rhombohedral PbTiS3 (R3m, #160) by LDA -> formation energy from the elements -1.02 eV/atom
orthorhombic Pd4V2Si3 (Amm2, #38) by r²SCAN+rVV10 (remark: doubtful: it includes the strain energy of another functional's geometry) -> formation energy from the elements -0.43 eV/atom
cubic SrPb2TeO6 (Fm-3m, #225) by LDA (remark: doubtful: it includes the strain energy of another functional's geometry) -> formation energy from the elements -1.70 eV/atom
trigonal SnO2 (tin dioxide) (P3_121, #152) by PBEsol -> formation energy from the elements -1.38 eV/atom [experiment: SnO2 (rutile, P42/mnm): formation enthalpy -138.8 kcal/mol, or -2.006 eV/atom]
hexagonal WMoS4 (P-6m2, #187) by PBEsol (remark: doubtful: it includes the strain energy of another functional's geometry) -> formation energy from the elements -0.95 eV/atom
tetragonal In3N2Sb (I-4m2, #119) by PBE -> formation energy from the elements 0.25 eV/atom
orthorhombic EuAuCd (Pnma, #62) by PBE+U -> formation energy from the elements -0.62 eV/atom
hexagonal InGaTe2 (P6_3mc, #186) by r²SCAN+rVV10 (remark: doubtful: it includes the strain energy of another functional's geometry) -> formation energy from the elements -0.40 eV/atom
orthorhombic Mo2CoNi (Pmmm, #47) by PBE -> formation energy from the elements 0.02 eV/atom
monoclinic PtNi3Si4 (Pm, #6) by PBE -> formation energy from the elements -0.54 eV/atom
orthorhombic TiSi2O6 (C222, #21) by PW91 (remark: doubtful: it includes the strain energy of another functional's geometry) -> formation energy from the elements -2.94 eV/atom
InGaAsBi (Pmm2) by PET-OMAD-S (machine-learned potential) -> formation energy from the elements -0.04 eV/atom
orthorhombic Ta2GeSi3 (Amm2, #38) by BLYP -> formation energy from the elements 0.00 eV/atom
monoclinic Pt2PdNiSi4 (Pm, #6) by PBEsol -> formation energy from the elements -0.67 eV/atom
trigonal ZrSnS3Se (P3m1, #156) by rev-vdW-DF2 -> formation energy from the elements -1.03 eV/atom
monoclinic TaNbN2 (Cm, #8) by MACE-MPA-0 (machine-learned potential) -> formation energy from the elements -0.81 eV/atom
monoclinic Sc2InAl3N6 (Cm, #8) by r2SCAN -> formation energy from the elements -1.34 eV/atom
cubic VTiSi (F-43m, #216) by PBEsol -> formation energy from the elements 0.45 eV/atom
cubic Cd2MnSiO6 (Fm-3m, #225) by LDA (remark: not the ground state; doubtful: it includes the strain energy of another functional's geometry) -> formation energy from the elements -1.85 eV/atom
orthorhombic NbZr2O6 (Immm, #71) by SevenNet-0 (machine-learned potential) -> formation energy from the elements -2.96 eV/atom
ZrSc5N6 (C2/m) by PET-OMat-S (machine-learned potential) -> formation energy from the elements -1.98 eV/atom
monoclinic ZrMo2Cr (P2/m, #10) by PBE -> formation energy from the elements 0.17 eV/atom
La2MoSbSe2 (P-4m2) by MACE-MPA-0 (machine-learned potential) -> formation energy from the elements -1.02 eV/atom
tetradymite-type Sb2SeTe2 (R-3m, #166) by LDA -> formation energy from the elements -0.20 eV/atom